Calculated properties

crystal, symmetry, functional, theoretical band gap [eV]
Cu2MgSnTe4, I-4, HSE06, 0.71
C14H17NO3, "Cc, no. 9", HSE06, 3.96
C10H12N2O2S, "P-1, no. 2", r²SCAN+rVV10, 3.50
Na2Cr2TiTe6, "C2/m, no. 12", HSE06, 0.22